Calculated properties

1. CdFCl (R-3m, No. 166): LC-ωPBE calculated band gap 9.99 eV
2. palladium diantimonide (Pnnm, No. 58), -2.4% axial strain in the [010] direction: r2SCAN meta-GGA density of states within about 0.2 eV of the Fermi level 0.343 states/eV per atom, energy relative to the unstrained cell 6.179 meV/atom, uniaxial stress, positive in tension -3.613 GPa
3. CuSr$_{2}$ (Pnnm, No. 58), in the unit cell of Sr$_{2}$Au: HISS calculated band gap 0.00 eV
4. Y2BiO2 (I4/mmm), +1.5% uniaxial strain along [100]: DFT (PBEsol) (remark: without LO-TO splitting) highest zone-center phonon 534 cm⁻¹
5. IrB (P63/mmc): HSE06 hybrid DFT density of states within about 0.2 eV of the Fermi level 0.114 states/eV per atom
6. PbGeSi$_{3}$ (R3m, No. 160), in the unit cell of SnGeSi$_{3}$: HISS calculated band gap 0.00 eV
7. InTiHfN (P-3m1, No. 164): DFT (PBEsol) lowest optical phonon at the zone centre (negative if imaginary) 62.61 cm⁻¹, resistivity from phonons at 300 K (in the basal plane) 25.77 μΩ cm, resistivity from phonons at 300 K (along c) 60.17 μΩ cm, electron-phonon coupling constant λ 0.356, electrons' mean free path at 300 K 8.321 nm
8. GaZnTi$_{2}$ (P4/mmm, No. 123): DFT-LDA density of states within about 0.2 eV of the Fermi level 0.875 states/eV per atom, mean Fermi velocity 3.021 10⁵ m/s
9. WMoNb$_{4}$C$_{2}$N$_{4}$ (Cm, No. 8): WC (remark: doubtful: it includes the strain energy of another functional's geometry) energy of mixing from Nb2WCN2 and Nb2MoCN2 in the Amm2 structure -1.192 meV/atom
10. Pt$_{3}$Ru (Cmmm, No. 65): r2SCAN meta-GGA lowest optical phonon at the zone centre (negative if imaginary) 80.67 cm⁻¹, electron-phonon coupling constant λ 0.593, electrons' mean free path at 300 K 3.250 nm
11. Pd$_{2}$ZrP$_{2}$ (P-3m1, No. 164): r2SCAN meta-GGA phonon-limited resistivity at 300 K 24.0 μΩ cm
12. Au$_{4}$Rb$_{6}$BrCl (I4/mmm, No. 139): MACE-MPA-0 (machine-learned potential) (remark: without LO-TO splitting) highest zone-center phonon 96 cm⁻¹
13. AgLaSr$_{2}$F$_{8}$ (I4/mmm, No. 139), in the unit cell of Ca$_{2}$LaAgF$_{8}$: HSE06 hybrid DFT calculated smallest direct gap 5.627 eV
14. W$_{2}$YB$_{6}$ (P6/mmm, No. 191): optB86b-vdW volume 9.6 Å³ per atom
15. K$_{2}$GeH$_{6}$ (P-3m1, No. 164): r2SCAN meta-GGA static dielectric constant 7.6
16. Ba2SrMg (F-43m): DFT (PBEsol) lowest optical phonon at the zone centre (negative if imaginary) 68.81 cm⁻¹
17. phosphorus(III) chloride (P-1, No. 2): r2SCAN+rVV10 formation energy -0.86 eV per atom
18. 2H-tungsten(IV) selenide, +4.5% [1-100]/[11-20] shear strain: rVV10 energy relative to the unstrained cell 9.334 meV/atom, shear stress 3.102 GPa
19. WNb (P4/nmm, No. 129): r2SCAN meta-GGA volume 16.8 Å³ per atom
20. barium metatitanate (Amm2, No. 38), +2.25% [100]/[001] shear strain: AM05+U calculated smallest direct gap 3.232 eV; vs observed: unstrained BaTiO3 (P4mm): smallest direct gap 3.05 eV (298 K, optical absorption)
21. Hg5SSeTe3 (R3m): HISS calculated band gap 0.00 eV
22. RhAl$_{2}$ (C2/m, No. 12): r2SCAN meta-GGA formation energy -0.65 eV per atom
23. GaMnHf (I4mm, No. 107): r2SCAN meta-GGA elastic constant C44 84.38 GPa, Poisson's ratio (Hill average) 0.301, longitudinal speed of sound in a polycrystal 4.836 km/s, transverse speed of sound in a polycrystal 2.580 km/s, elastic Debye temperature 345.7 K
24. Ga$_{3}$La$_{2}$Ca (P4/mmm, No. 123), +1.2% axial strain in the [001] direction: DFT (PBEsol) calculated band gap 0.00 eV
25. Zn3ZrTi2N6 (P31m): HSE06 hybrid DFT calculated band gap 2.52 eV
26. ZnHgSTe (I2$_{1}$2$_{1}$2$_{1}$, No. 24), +1.5% axial strain in the [001] direction: DFT-LDA energy relative to the unstrained cell 0.665 meV/atom, uniaxial stress, positive in tension 0.563 GPa
27. In$_{6}$Cd$_{3}$SrO$_{12}$Te (R3m, No. 160): DSH calculated band gap 2.79 eV
28. In$_{5}$As$_{4}$Sb (Imm2, No. 44): r2SCAN meta-GGA lowest optical phonon at the zone centre (negative if imaginary) 40.71 cm⁻¹, mean lattice thermal conductivity at 300 K 13.39 W/(m K), mean lattice thermal conductivity at 300 K with a single isotope of each element 13.42 W/(m K)
29. 1T-vanadium(IV) telluride (P-3m1, No. 164): rVV10 magnetic moment 0.39 μB per atom
30. Pb$_{4}$MgTe$_{4}$Se (C2/m, No. 12): PET-OMAD-S (machine-learned potential) bulk modulus 43 GPa
31. SnHgAg$_{2}$Se$_{2}$Te$_{2}$ (Fmm2, No. 42): DFT (PBEsol) density of states within about 0.4 eV of the Fermi level 0.170 states/eV per atom, shear modulus (Hill average) 13.08 GPa, Young's modulus (Hill average) 36.00 GPa, Poisson's ratio (Hill average) 0.376, longitudinal speed of sound in a polycrystal 3.171 km/s, transverse speed of sound in a polycrystal 1.413 km/s
32. Sn$_{2}$AuIrMg$_{4}$ (P-6m2, No. 187): DFT (PBEsol) density of states within about 0.2 eV of the Fermi level 0.267 states/eV per atom